First-principles data

Al-terminated CsCl-type NiAl(100) with 3.8 O atoms per nm², deposited at random and annealed, mean of 2 samples, 131 Å² surface cell by LAK + Boltzmann transport (remark: the same calculation in r2SCAN missed its lab check on pure metals) => diffuseness 1 - p of electron scattering (share of drift momentum lost, 0 if specular) 0.782, added resistivity times thickness per surface of a thick film 8.82 μΩ cm nm
fcc Ir(332) slab with a clean, flat surface, primitive surface cell by r2SCAN + Boltzmann transport (remark: this method missed its lab check) => diffuseness 1 - p of electron scattering (share of drift momentum lost, 0 if specular) 0.795, added resistivity times thickness per surface of a thick film (averaged over current directions) 4.87 μΩ cm nm, added resistivity times thickness per surface of a thick film (current along [1-10]) 3.64 μΩ cm nm, added resistivity times thickness per surface of a thick film (current along [11-3]) 6.11 μΩ cm nm, diffuseness 1 - p of electron scattering (share of drift momentum lost, 0 if specular) (before relaxation) 0.767, added resistivity times thickness per surface of a thick film (if it were fully diffuse) 6.13 μΩ cm nm
bcc W(100) with one surface W vacancy per cell, 161 Å² surface cell by LAK + Boltzmann transport (remark: the same calculation in r2SCAN missed its lab check; the bare face reconstructs in this cell) => diffuseness 1 - p of electron scattering (share of drift momentum lost, 0 if specular) 0.626, added resistivity times thickness per surface of a thick film 14.36 μΩ cm nm, diffuse-scattering cross-section per defect 42.4 Å², rise in resistivity times thickness over the clean surface's, scaled to one defect per nm² 9.71 μΩ cm nm
D022 Al3Hf(112) with a flat, clean surface, 116 Å² surface cell by PBEsol + SOC + Boltzmann transport (remark: the same calculation in r2SCAN missed its lab check on pure metals) => diffuseness 1 - p of electron scattering (share of drift momentum lost, 0 if specular) 0.718, added resistivity times thickness per surface of a thick film (averaged over current directions) 19.20 μΩ cm nm, added resistivity times thickness per surface of a thick film (current along [11-1]) 20.62 μΩ cm nm, added resistivity times thickness per surface of a thick film (current along [1-10]) 17.81 μΩ cm nm, diffuseness 1 - p of electron scattering (share of drift momentum lost, 0 if specular) (before relaxation) 0.710, added resistivity times thickness per surface of a thick film (if it were fully diffuse) 26.73 μΩ cm nm
L12 Al3Zr(111) under a thin melt-quenched TiN layer, layer of 43 atoms per nm², mean of 2 samples, 116 Å² surface cell by r2SCAN + Boltzmann transport (remark: this method missed its lab check on pure metals; a learned potential made the layer; so thin a layer can crystallize, which makes the result depend on the cell; a wider cell would probably scatter more; a lower electronic state was found but not used) => diffuseness 1 - p of electron scattering (share of drift momentum lost, 0 if specular) 0.641, added resistivity times thickness per surface of a thick film 11.26 μΩ cm nm
Pmmn Cu3Al(100) with one adsorbed C atom per cell, 92 Å² surface cell, with the a axis shorter than b by LAK + Boltzmann transport (remark: the same calculation in r2SCAN missed its lab check on pure metals) => diffuseness 1 - p of electron scattering (share of drift momentum lost, 0 if specular) 0.536, added resistivity times thickness per surface of a thick film (averaged over current directions) 9.47 μΩ cm nm, added resistivity times thickness per surface of a thick film (current along [001]) 8.62 μΩ cm nm, added resistivity times thickness per surface of a thick film (current along [010]) 10.32 μΩ cm nm, diffuse-scattering cross-section per defect 39.8 Å², rise in resistivity times thickness over the clean surface's, scaled to one defect per nm² 7.03 μΩ cm nm
O/IrAl(110), CsCl-type substrate, one adsorbed O atom per cell, 101 Å² surface cell by PBEsol + Boltzmann transport (remark: the same calculation in r2SCAN missed its lab check on pure metals; a wider cell would probably scatter more) => diffuseness 1 - p of electron scattering (share of drift momentum lost, 0 if specular) 0.337, added resistivity times thickness per surface of a thick film (averaged over current directions) 13.75 μΩ cm nm, added resistivity times thickness per surface of a thick film (current along [001]) 6.93 μΩ cm nm, added resistivity times thickness per surface of a thick film (current along [1-10]) 20.36 μΩ cm nm, diffuse-scattering cross-section per defect 10.7 Å², rise in resistivity times thickness over the clean surface's, scaled to one defect per nm² 4.36 μΩ cm nm
O-covered ScAl(110) (CsCl structure type), 7.8 O atoms nm⁻², random deposition followed by annealing, mean of 2 samples, 128 Å² surface cell by PBEsol + Boltzmann transport (remark: the same calculation in r2SCAN missed its lab check on pure metals; the bare face reconstructs in this cell) => diffuseness 1 - p of electron scattering (share of drift momentum lost, 0 if specular) 0.570, added resistivity times thickness per surface of a thick film (averaged over current directions) 21.64 μΩ cm nm, added resistivity times thickness per surface of a thick film (current along [001]) 21.42 μΩ cm nm, added resistivity times thickness per surface of a thick film (current along [1-10]) 21.87 μΩ cm nm
N/OsAl(110), CsCl-type substrate, one adsorbed N atom per cell, 102 Å² surface cell by PBEsol + SOC + Boltzmann transport (remark: the same calculation in r2SCAN missed its lab check on pure metals; the bare face reconstructs in this cell) => diffuseness 1 - p of electron scattering (share of drift momentum lost, 0 if specular) 0.667, added resistivity times thickness per surface of a thick film (averaged over current directions) 7.75 μΩ cm nm, added resistivity times thickness per surface of a thick film (current along [001]) 5.59 μΩ cm nm, added resistivity times thickness per surface of a thick film (current along [1-10]) 9.90 μΩ cm nm, diffuse-scattering cross-section per defect 19.6 Å², rise in resistivity times thickness over the clean surface's, scaled to one defect per nm² 2.28 μΩ cm nm
bcc W(100) under a thin melt-quenched WO3 layer, layer of 45 atoms per nm², mean of 2 samples, 161 Å² surface cell by PBEsol + SOC + Boltzmann transport (remark: the same calculation in r2SCAN missed its lab check; a learned potential made the layer; the bare face reconstructs in this cell; a lower electronic state was found but not used) => diffuseness 1 - p of electron scattering (share of drift momentum lost, 0 if specular) 0.740, added resistivity times thickness per surface of a thick film 14.94 μΩ cm nm
Si-terminated A15 Mo3Si(111) with a flat, clean surface, primitive surface cell by LAK + Boltzmann transport (remark: the same calculation in r2SCAN missed its lab check on pure metals) => diffuseness 1 - p of electron scattering (share of drift momentum lost, 0 if specular) 0.991, added resistivity times thickness per surface of a thick film 16.38 μΩ cm nm, diffuseness 1 - p of electron scattering (share of drift momentum lost, 0 if specular) (before relaxation) 0.997, added resistivity times thickness per surface of a thick film (if it were fully diffuse) 16.52 μΩ cm nm
fcc Rh(310) with a flat, clean surface, primitive surface cell by LAK + Boltzmann transport (remark: the same calculation in r2SCAN missed its lab check) => diffuseness 1 - p of electron scattering (share of drift momentum lost, 0 if specular) 0.843, added resistivity times thickness per surface of a thick film (averaged over current directions) 5.39 μΩ cm nm, added resistivity times thickness per surface of a thick film (current along [001]) 5.44 μΩ cm nm, added resistivity times thickness per surface of a thick film (current along [1-30]) 5.33 μΩ cm nm, diffuseness 1 - p of electron scattering (share of drift momentum lost, 0 if specular) (before relaxation) 0.829, added resistivity times thickness per surface of a thick film (if it were fully diffuse) 6.39 μΩ cm nm
thin melt-quenched Al2O3 film on hcp Ru(11-20), layer of 50 atoms per nm², mean of 2 samples, 80 Å² surface cell by r2SCAN + Boltzmann transport (remark: this method missed its lab check; a learned potential made the layer) => diffuseness 1 - p of electron scattering (share of drift momentum lost, 0 if specular) 0.807, added resistivity times thickness per surface of a thick film (averaged over current directions) 6.22 μΩ cm nm, added resistivity times thickness per surface of a thick film (current along [0001]) 3.49 μΩ cm nm, added resistivity times thickness per surface of a thick film (current along [1-100]) 8.94 μΩ cm nm
hcp Ru(10-10) with an ordered adlayer of one H atom per primitive surface cell, cut with its top layer 0.78 Å above the next, primitive surface cell by PBEsol + Boltzmann transport (remark: the same calculation in r2SCAN missed its lab check; the layer's order was imposed; the layer has no moiré or disorder to scatter from) => diffuseness 1 - p of electron scattering (share of drift momentum lost, 0 if specular) 0.344, added resistivity times thickness per surface of a thick film (averaged over current directions) 2.34 μΩ cm nm, added resistivity times thickness per surface of a thick film (current along [1-210]) 2.58 μΩ cm nm, added resistivity times thickness per surface of a thick film (current along [0001]) 2.09 μΩ cm nm
Cu-terminated C2/m CuAl(001) with a flat, clean surface, cut with its top layer 1.33 Å above the next (Al/Cu) layer, primitive surface cell, cell with β = 125° by LAK + Boltzmann transport (remark: the same calculation in r2SCAN missed its lab check on pure metals) => diffuseness 1 - p of electron scattering (share of drift momentum lost, 0 if specular) 0.445, added resistivity times thickness per surface of a thick film (averaged over current directions) 10.45 μΩ cm nm, added resistivity times thickness per surface of a thick film (current along [010]) 5.04 μΩ cm nm, added resistivity times thickness per surface of a thick film (current along [100]) 15.90 μΩ cm nm, diffuseness 1 - p of electron scattering (share of drift momentum lost, 0 if specular) (before relaxation) 0.438, added resistivity times thickness per surface of a thick film (if it were fully diffuse) 23.50 μΩ cm nm
bcc Mo(100) with a flat, clean surface, 159 Å² surface cell by LAK + Boltzmann transport (remark: the same calculation in r2SCAN missed its lab check; the bare face reconstructs in this cell) => diffuseness 1 - p of electron scattering (share of drift momentum lost, 0 if specular) 0.631, added resistivity times thickness per surface of a thick film 8.49 μΩ cm nm, diffuseness 1 - p of electron scattering (share of drift momentum lost, 0 if specular) (before relaxation) 0.696, added resistivity times thickness per surface of a thick film (if it were fully diffuse) 13.44 μΩ cm nm